First-principles data

Within r2SCAN+rVV10, the reaction [C4H9O3P]H* + HfCp(NMe2)3 → [C4H9O3P]Hf(C5H5)(NMe2)2* + HNMe2 (HfCp(NMe2)3 = (cyclopentadienyl)tris(dimethylamido)hafnium) at a full inhibitor layer of butylphosphonic acid (bound by BuPO3H2 → PC4H10O3* + ½ H2; 5.7 per nm²), less one molecule per cell, on clean (0001) facet of Ru (1.57 nm² cell) (remark: not checked against measurements; a spectator ligand has slipped on or left its metal; the reference layer relaxed to a lower form) is found to have a reaction energy (from the separated reactants to the adsorbed products) of 1.32 eV. Within optB88-vdW//rev-vdW-DF2, Mo(OH)* → MoO* + H* on Mo(110) (remark: this method puts whole depositions too far uphill) is found to have a reaction energy (each species adsorbed separately) of -1.01 eV.